First-principles data

| formula | system | theory | remark | log10 of the binding constant at 25 °C |
|---|---|---|---|---|
| the aqueous equilibrium [Fe(H2O)6]³⁺ + C2F3O2⁻ ⇌ [Fe(C2F3O2)(H2O)5]²⁺ + H2O | ligand, in any protonation state: trifluoroacetate | PBE0-D3(BJ)/SMD//B3LYP-D4 with 12 explicit outer waters | the same calculation in ωB97M-V/SMD missed its lab check; the method's mean absolute error on like measurements is 2.2 log units | 1.5 |
| formation of [Sc(HO2)3(H2O)3] from [Sc(HO2)2(H2O)4]⁺ and HO2⁻ in aqueous solution with loss of H2O | ligand, in any protonation state: peroxide | PBE0-D3(BJ)/SMD//B3LYP-D4 with no outer waters | the same calculation in ωB97M-V/SMD missed its lab check; the method's mean absolute error on like measurements is 8.8 log units | 10.6 |